Relaxed structures from a DFT study of the aqueous cleavage of the B-O bond of B(OH)F-OSi(OH)3 (a cluster model of borosilicate glass) by H3PO4 with H3O⁺; 3 further explicit waters, its parts already together

They can include metastable forms and fragments. Learned potentials proposed many of the starting structures.

The reactants' complex (1 B, 1 F, 16 H, 13 O, 1 P and 1 Si atoms, charge +1, singlet), relaxed in B3LYP-D4 in a continuum of water:
33
pbc="F F F"
O -1.102 -1.561 -1.047
Si 0.008 -1.026 -2.131
O 0.38 -2.112 -3.282
O -0.565 0.324 -2.821
O 1.4 -0.722 -1.322
B 2.48 -1.34 -0.799
O 3.37 -0.622 -0.065
F 2.677 -2.66 -0.995
O -3.786 2.277 0.345
P -2.54 1.309 0.3
O -3.092 -0.005 -0.348
O -1.491 1.862 -0.715
O -2.023 1.176 1.69
O -0.128 -2.519 1.261
O 0.023 -0.148 2.4
O 0.6 2.993 0.041
O 2.041 1.203 1.539
H -0.776 -2.003 -0.217
H -0.292 -2.389 -3.924
H -0.954 0.988 -2.211
H 4.117 -1.129 0.292
H -4.203 2.479 -0.512
H -2.378 -0.661 -0.628
H -0.634 2.357 -0.346
H 0.72 -2.988 1.173
H 0.003 -1.06 1.97
H -0.707 -3.122 1.756
H 0.848 0.359 2.073
H -0.81 0.374 2.094
H 1.149 2.382 0.593
H 0.436 3.773 0.595
H 2.595 1.582 2.241
H 2.631 0.627 1.001

The products' complex (1 B, 1 F, 16 H, 13 O, 1 P and 1 Si atoms, charge +1, singlet), relaxed in B3LYP-D4 in a continuum of water:
33
pbc="F F F"
O -1.208 2.328 -0.813
Si -1.616 2.086 0.767
O -1.909 3.503 1.505
O -0.349 1.248 1.353
O -2.942 1.154 0.961
B -0.336 -0.885 -2.306
O -1.697 -1.147 -2.144
F 0.218 -1.431 -3.468
O 2.958 -1.379 -1.068
P 1.69 -0.985 -0.306
O 1.762 0.545 -0.024
O 1.629 -1.787 1.019
O 0.451 -1.337 -1.123
O -0.132 0.656 -2.496
O 5.244 -0.901 -0.15
O -0.534 -1.242 2.288
O -2.518 -1.545 0.507
H -1.65 3.024 -1.325
H -1.289 4.244 1.422
H -0.477 0.399 1.86
H -1.965 -1.306 -1.213
H 3.899 -1.168 -0.655
H 0.98 0.915 0.499
H -0.697 -1.538 3.197
H -0.548 1.276 -1.814
H 0.771 0.966 -2.687
H 5.383 -1.311 0.72
H 0.789 -1.636 1.59
H 5.377 0.051 -0.005
H -1.308 -1.529 1.732
H -3.832 1.536 0.891
H -3.263 -2.157 0.612
H -2.88 -0.647 0.676

An intermediate (1 B, 1 F, 16 H, 13 O, 1 P and 1 Si atoms, charge +1, singlet), relaxed in B3LYP-D4 in a continuum of water:
33
pbc="F F F"
O -0.537 1.84 2.3
Si -0.197 0.225 2.409
O 1.367 -0.067 2.035
O -0.344 -0.348 3.925
O -1.228 -0.452 1.397
B -1.829 -0.883 0.195
O -0.863 -1.795 -0.588
F -2.974 -1.651 0.445
O -1.855 2.562 0.159
P -1.643 1.604 -1.062
O -2.581 2.189 -2.183
O -2.222 0.205 -0.721
O -0.244 1.571 -1.576
O 2.088 1.168 -0.27
O 0.294 -0.801 -2.719
O 2.507 -1.086 -1.413
O 1.44 -2.404 0.563
H -0.008 2.493 2.785
H 1.725 0.434 1.257
H -1.223 -0.407 4.329
H -0.526 -1.456 -1.475
H -1.341 2.35 0.999
H -3.532 2.229 -1.976
H 1.698 -3.272 0.912
H 2.483 -0.155 -0.978
H 1.241 1.436 -0.715
H 2.692 1.925 -0.321
H 0.105 0.153 -2.525
H 0.073 -0.969 -3.648
H 1.73 -1.06 -2.067
H 2.208 -1.715 -0.677
H -0.056 -2.117 -0.083
H 1.552 -1.744 1.287

An intermediate (1 B, 1 F, 16 H, 13 O, 1 P and 1 Si atoms, charge +1, singlet), relaxed in B3LYP-D4 in a continuum of water:
33
pbc="F F F"
O 4.057 0.066 -0.113
Si 2.535 0.219 -0.671
O 2.264 1.781 -1.052
O 2.488 -0.798 -1.949
O 1.385 -0.195 0.435
B 0.942 -1.535 0.841
O 0.333 -1.501 2.173
F 2.029 -2.432 0.821
O -0.424 -0.631 -2.166
P -1.137 -1.413 -1.021
O -1.774 -2.613 -1.826
O -0.082 -2.069 -0.1
O -2.153 -0.596 -0.278
O -2.006 -0.779 2.279
O -0.278 1.926 -2.125
O 0.133 1.689 1.615
O -1.829 2.049 0.085
H 4.362 0.637 0.608
H 1.386 1.992 -1.446
H 1.606 -0.959 -2.329
H -0.451 0.395 -2.174
H -0.169 1.354 2.479
H -2.199 -3.301 -1.284
H -2.596 2.562 0.384
H -2.129 1.117 -0.07
H -0.964 -1.103 2.306
H -2.565 -1.489 2.642
H -0.499 2.404 -2.94
H -0.912 2.225 -1.431
H 0.648 0.923 1.15
H -0.715 1.889 1.035
H -2.199 -0.709 1.279
H 0.911 -1.104 2.843

An intermediate (1 B, 1 F, 16 H, 13 O, 1 P and 1 Si atoms, charge +1, singlet), relaxed in B3LYP-D4 in a continuum of water:
33
pbc="F F F"
O 1.113 -0.898 2.686
Si -0.205 -0.066 2.168
O -1.342 0.121 3.322
O 0.179 1.495 1.805
O -0.684 -0.869 0.864
B -1.861 -1.061 0.075
O -1.572 -1.987 -0.99
F -2.977 -1.456 0.842
O -1.527 2.614 0.159
P -1.741 1.613 -1.01
O -2.72 2.319 -2.001
O -2.328 0.297 -0.546
O -0.411 1.459 -1.777
O 1.986 1.736 -0.175
O 0.307 -0.867 -2.424
O 2.535 -0.66 -1.074
O 2.638 -2.266 0.871
H 1.594 -0.593 3.472
H -1.81 -0.657 3.659
H 0.962 1.627 1.208
H 0.304 -1.119 -3.362
H -0.902 2.284 0.885
H -3.625 2.493 -1.683
H 2.219 -3.119 0.674
H 2.412 0.267 -0.687
H 1.317 2.002 -0.836
H 2.679 2.415 -0.197
H -0.133 0.515 -2.125
H -0.4 -1.413 -1.954
H 1.707 -0.834 -1.628
H 2.561 -1.345 -0.285
H -2.358 -2.194 -1.516
H 2.087 -1.854 1.58

An intermediate (1 B, 1 F, 16 H, 13 O, 1 P and 1 Si atoms, charge +1, singlet), relaxed in B3LYP-D4 in a continuum of water:
33
pbc="F F F"
O -3.496 -1.333 -0.388
Si -2.091 -0.989 0.337
O -1.592 -2.237 1.228
O -2.279 0.415 1.149
O -0.871 -0.659 -0.771
B -0.95 0.304 -2.028
O -1.912 1.303 -1.801
F -1.313 -0.503 -3.106
O 0.864 2.642 -0.61
P 1.523 1.488 -1.434
O 2.451 2.2 -2.487
O 2.361 0.559 -0.614
O 0.433 0.761 -2.258
O -0.135 1.966 1.704
O 1.842 0.304 1.898
O 1.276 -1.952 -0.737
O 1.007 -2.15 1.971
H -3.634 -2.196 -0.81
H -0.683 -2.245 1.623
H -3.046 0.54 1.731
H -1.643 1.97 -1.154
H 0.451 2.41 0.286
H 2 2.757 -3.148
H 1.886 -1.179 -0.808
H -0.305 2.661 2.36
H -0.983 1.472 1.571
H 1.047 0.93 1.977
H 1.512 -0.652 2.023
H 2.123 0.388 0.919
H 1.452 -2.526 -1.499
H -0.014 -1.273 -0.778
H 1.303 -2.398 1.066
H 1.416 -2.778 2.588
